Computed values

With r2SCAN+rVV10, we obtain for tetragonal AgPbSeF [No. 129] (under biaxial strain of -2% in the (001) plane) a calculated bandgap energy of 1.52 eV.